Compound & Symmetry & Case & Functional & Remark & Result \\
\hline
Sr2RuPdZn & Imm2, #44 & - & vdW-DF2 & - & density of states within about 0.2 eV of the Fermi level 0.589 states/eV per atom \\
MnCu4Al5 & P4/mmm & -2.25% biaxial strain in the (100) plane & DFT-PBEsol & - & density of states within about 0.2 eV of the Fermi level 0.351 states/eV per atom; spin polarisation near the Fermi level -37.12 %; largest spin moment on one atom 1.078 μB; mean in-plane stress, positive in tension -2.244 GPa \\
La2Ni2In & P4/mbm, #127 & biaxially strained by +2.4% in the (100) plane & DFT (LDA) & - & density of states within about 0.2 eV of the Fermi level 0.695 states/eV per atom; energy relative to the unstrained cell 6.644 meV/atom; mean in-plane stress, positive in tension 2.034 GPa \\
Ba2IrPtSe6 & Fm-3m & at 2 GPa & DFT-HSE06 & - & density of states within about 0.2 eV of the Fermi level 0.723 states/eV per atom \\
Nb5Pt & C2/m & - & WC & - & density of states within about 0.2 eV of the Fermi level 0.814 states/eV per atom \\
AgCu2GaTe4 & I-42m, #121 & biaxially strained by +2% in the (001) plane & DFT-r2SCAN & - & density of states within about 0.2 eV of the Fermi level 0.592 states/eV per atom; energy relative to the unstrained cell 3.099 meV/atom; mean in-plane stress, positive in tension 0.954 GPa \\
TaNbMo2 & Pmmm, #47 & biaxially strained by -1% in the (010) plane & DFT-r2SCAN & - & density of states within about 0.2 eV of the Fermi level 0.657 states/eV per atom; mean Fermi velocity 6.967 10⁵ m/s; energy relative to the unstrained cell 3.147 meV/atom; mean in-plane stress, positive in tension -3.062 GPa \\
VFeRhPt & Pmmm, #47 & external pressure of 12 GPa & DFT (LDA) & - & density of states within about 0.2 eV of the Fermi level 0.704 states/eV per atom; mean Fermi velocity 3.745 10⁵ m/s; largest spin moment on one atom 0.000 μB \\
Ti4MoGeSi2 & Imm2 & -1.2% biaxial strain in the (001) plane & DFT-HSE06 & - & density of states within about 0.2 eV of the Fermi level 0.461 states/eV per atom; energy relative to the unstrained cell 2.771 meV/atom; mean in-plane stress, positive in tension -2.336 GPa \\
Ta3Nb2CN4 & P3m1 & - & r2SCAN+SOC & - & density of states within about 0.2 eV of the Fermi level 0.293 states/eV per atom \\
Ti2GaC & R3m, #160 & uniaxial [1-100] strain of +2%, laterally clamped & HISS+SOC & - & density of states within about 0.2 eV of the Fermi level 0.213 states/eV per atom; mean Fermi velocity 6.273 10⁵ m/s \\
ScFeC2 & Amm2 & +1.6% biaxial strain in the (001) plane, other dimensions held & DFT-PBEsol & - & density of states within about 0.2 eV of the Fermi level 0.536 states/eV per atom; mean Fermi velocity 2.257 10⁵ m/s; spin polarisation near the Fermi level -28.24 %; largest spin moment on one atom 0.971 μB; magnetocrystalline anisotropy (positive for an easy axis) 0.008 meV/atom; magnetocrystalline anisotropy per volume (positive for an easy axis) 0.126 MJ/m³ \\
Ti3Al4 & I4/mmm, #139 & - & LDA (VWN) & - & density of states within about 0.2 eV of the Fermi level 0.802 states/eV per atom \\
La2Au4Zn2AlGa & C222 & +5.4% shear strain between [100] and [010] & optB88-vdW & doubtful: the k-mesh, or the interpolation on it, may be too coarse & density of states within about 0.2 eV of the Fermi level 0.661 states/eV per atom \\
Pb2MgReO6 & Fm-3m & - & vdW-DF2 & - & density of states within about 0.2 eV of the Fermi level 0.381 states/eV per atom \\
AlGa & R-3m, #166 & - & LAK & - & density of states within about 0.2 eV of the Fermi level 0.360 states/eV per atom; mean Fermi velocity 15.28 10⁵ m/s \\
MgScAl6 & P4/mmm & +0.5% biaxial strain in the (001) plane & rev-vdW-DF2 & - & density of states within about 0.2 eV of the Fermi level 0.427 states/eV per atom; energy relative to the unstrained cell 0.502 meV/atom; mean in-plane stress, positive in tension 0.789 GPa \\
Zr3Se5Te & R3, #146 & -4.5% (0001) biaxial strain, out-of-plane dimension fixed & SCAN & - & density of states within about 0.2 eV of the Fermi level 0.117 states/eV per atom \\
Ba2PVN4 & P4mm, #99 & - & SCAN & - & density of states within about 0.2 eV of the Fermi level 0.185 states/eV per atom; spin polarisation near the Fermi level 39.36 %; largest spin moment on one atom 1.030 μB \\
In3AlSb4 & P2/m, #10 & - & DFT-HSE06 & - & density of states within about 0.2 eV of the Fermi level 0.496 states/eV per atom \\
SrCaIrPtSn4 & Amm2, #38 & biaxially strained by +1% in the (001) plane & BEEF-vdW & - & density of states within about 0.2 eV of the Fermi level 0.408 states/eV per atom \\
Sn3Sb4 & P-43m, #215 & external pressure of 2 GPa & DFT (LDA) & - & density of states within about 0.2 eV of the Fermi level 0.144 states/eV per atom \\
Ti2Ta5 & R-3m & +1% uniaxial strain along [11-20] & DFT-PBEsol & - & density of states within about 0.2 eV of the Fermi level 1.648 states/eV per atom; energy relative to the unstrained cell 0.788 meV/atom; uniaxial stress, positive in tension 1.466 GPa \\
MoN & P63/mmc & - & MS2 & - & density of states within about 0.2 eV of the Fermi level 0.356 states/eV per atom \\
PtRuCu2Al6 & P3m1, #156 & - & GAM & - & density of states within about 0.2 eV of the Fermi level 0.283 states/eV per atom \\
Si2C3 & Imma, #74 & biaxially strained by +1.6% in the (010) plane & MS1 & doubtful: the k-mesh, or the interpolation on it, may be too coarse & density of states within about 0.2 eV of the Fermi level 0.205 states/eV per atom \\
Zr3W2 & I4/mmm & on the lattice of Ta3W2 & LDA (VWN) & - & density of states within about 0.2 eV of the Fermi level 1.423 states/eV per atom \\
CaCuAsF & P4/nmm, #129 & uniaxially strained by -1% along [100] & MS1 & - & density of states within about 0.2 eV of the Fermi level 0.283 states/eV per atom \\
Sc2AsSb & R-3m, #166 & +1.5% (10-10) biaxial strain, out-of-plane dimension fixed & DFT-HSE06 & - & density of states within about 0.2 eV of the Fermi level 0.116 states/eV per atom \\
Ag4Au5Zn & P2/m, #10 & uniaxially strained by +0.5% along [100] & HSE03+SOC & - & density of states within about 0.2 eV of the Fermi level 0.257 states/eV per atom \\
Mg2PdO3 & Immm & +6.75% shear strain between [100] and [010] & DFT-PBEsol & - & density of states within about 0.2 eV of the Fermi level 0.617 states/eV per atom; energy relative to the unstrained cell 11.14 meV/atom; shear stress 5.277 GPa \\
CoNiAl2 & Pmma, #51 & +2% (010) biaxial strain, out-of-plane dimension fixed & DFT-r2SCAN & - & density of states within about 0.2 eV of the Fermi level 0.526 states/eV per atom; energy relative to the unstrained cell 10.74 meV/atom; mean in-plane stress, positive in tension 7.518 GPa \\